With ensemble Monte Carlo (on r2SCAN's valleys corrected by HSE06, with an input set by hand), we obtain for AgGaGeSe4 in I-4 (bands: hse06, direction: fastest, kelvin: 300, field: 100, length: 50, height: 0.55) (remark: with an input chosen by hand) a mean electron velocity over the first 50 nm of travel (E = 100 kV/cm) of 2.80 10⁷ cm/s and an electron mobility parallel to the electric field (Monte Carlo) of 830 cm²/(V s).
With r2SCAN, we obtain for CaY3O2N2 in R-3m a compression modulus of 149 GPa.
With r2SCAN, we obtain for Al3Si5As3 in R3m an enthalpy of formation of -0.30 eV atom⁻¹.
With HSE06, we obtain for sulvanite Cu3NbTe4 in P-43m a computed direct band gap of 2.03 eV.